Computed values

Crystal	Symmetry	System	experiment	Functional	Remark	Result
tetragonal TiVO₄	I4̄m2	+3.6% uniaxial strain along [001], other dimensions held	-	PBE	doubtful	E(ε) − E(0) 7.892 meV per atom
B2 NiAl	Pm-3m	-2.4% uniaxial strain along [001], other dimensions held	-	r2SCAN	-	mean density of states in a window of roughly ±0.2 eV centred on E_F 0.390 states/eV per atom; average band velocity magnitude at E_F 7.694 10⁵ m/s; E(ε) − E(0) 4.733 meV per atom; uniaxial stress (tension positive) -5.449 GPa
monoclinic Hf₂ZrGeO₈	P2/m	-	-	PBEsol	-	density ρ 7.658 g/cm³; ⟨d_NN⟩ 1.998 Å; a-axis lattice constant 4.717 Å; unit-cell parameter b 3.152 Å; unit-cell edge length c 9.464 Å; interaxial angle β in the conventional cell 90.86 °
orthorhombic HfPtSi	Pnma	+1% biaxial strain in the (001) plane	-	PBEsol	-	lowest optical phonon frequency at Γ (imaginary shown as negative) 72.28 cm-1
Li2CdPb	Fm-3m	on the lattice of Li2MgPb	-	PBEsol	-	mean density of states in a window of roughly ±0.2 eV centred on E_F 0.324 states/eV per atom; average band velocity magnitude at E_F 10.54 10⁵ m/s
orthorhombic Ag₂HfMoF₁₂	Cmmm	+2% uniaxial strain along [010], other dimensions held	-	rev-vdW-DF2	doubtful: the gap is so narrow that the bands may be crossed or inverted	calculated band gap E_g 0.06 eV
monoclinic ordered PtSi₀.₂₅Ge₀.₇₅	Pm	+1% biaxial strain in the (100) plane	-	PET-OMAD-S (machine-learned potential)	-	average volume per atom 15.9 Å3/atom
4H-SiC	P6₃mc	+3.6% shear strain between [11-20] and [1-100]	-	PBEsol	-	E(ε) − E(0) 8.019 meV per atom; σ_shear 6.892 GPa
cubic VMn₂Tl	Fm3̄m	on the lattice of VMn2Al	-	PBEsol	doubtful	B_0 354 GPa
tetragonal CaPd₂P₂	I4/mmm	on the lattice of CaPd2As2	-	PBE	-	ρλ product along [001] 9.929 10⁻¹⁶ Ω m²
KNaBiNbO6	Pmmm	-	-	PBE	-	density ρ 5.533 g/cm³; ⟨d_NN⟩ 2.183 Å; a-axis lattice constant 4.109 Å; unit-cell parameter b 5.780 Å; unit-cell edge length c 5.813 Å; mean distance between the bismuth site and the 6 closest atoms 2.099 Å
trigonal TiMoCN	P3m1	+1% uniaxial strain along [0001]	-	SCAN	-	mean density of states in a window of roughly ±0.2 eV centred on E_F 0.879 states/eV per atom; average band velocity magnitude at E_F 2.669 10⁵ m/s
orthorhombic CoNi₂B₃	Amm2	+1% biaxial strain in the (001) plane	-	PBE	-	average volume per atom 8.1 Å3/atom
orthorhombic SrGa₂Se₄	Cccm	-	-	PBEsol+D3(BJ)	-	average electron effective mass 0.36 m₀
monoclinic ordered Zr₀.₂₅Ti₀.₇₅O₂	P2	at 10 GPa	-	GFN1-xTB (tight binding)	doubtful: it relaxed to a cell whose proportions differ from the given one's by over 8%	calculated band gap E_g 1.83 eV
tetragonal Sr₂ZrTiO₆	P4mm	-	-	PBE	-	density ρ 5.056 g/cm³; ⟨d_NN⟩ 2.118 Å; a-axis lattice constant 4.044 Å; unit-cell edge length c 8.240 Å; shortest Ti nearest-neighbor distance 1.827 Å
orthorhombic TaNb₂CN₂	Imm2	-2% biaxial strain in the (010) plane	-	PBE	-	distance from N to its farthest first-shell neighbor 2.261 Å; lattice strain perpendicular to the (010) planes 0.911 %
Sb₂S₃	-	2D sheet, +0.75% biaxial strain in its plane	-	HSE06@PBE	-	calculated band gap E_g 1.73 eV
cubic SrTiO₃	Pm3̄m	started as Pm-3m	band gap 3.25 eV (cubic perovskite)	LDA	-	calculated band gap E_g 1.79 eV
orthorhombic InAlAsSb	Pmm2	-	-	r²SCAN+D3(BJ)	-	calculated direct gap E_g,dir 0.408 eV
rhombohedral ordered Zr₀.₅Ti₀.₅C	R3̄m	-	-	r²SCAN+SOC	-	calculated band gap E_g 0.00 eV
monoclinic ordered Hf₀.₆Zr₀.₄N	C2/m	+4.5% biaxial strain in the (001) plane, other dimensions held	-	PBE	-	mean density of states in a window of roughly ±0.2 eV centred on E_F 0.357 states/eV per atom; E(ε) − E(0) 81.84 meV per atom; average in-plane stress (σ_xx + σ_yy)/2 (tensile > 0) 22.13 GPa
hexagonal TiNbCo₆	P6̄m2	+1.5% shear strain between [0001] and [1-100]	-	MACE-MPA-0 (machine-learned potential)	-	E(ε) − E(0) 0.497 meV per atom; σ_shear 0.882 GPa
Si2P2O	Cmc21	-	-	TPSS	-	calculated direct gap E_g,dir 1.871 eV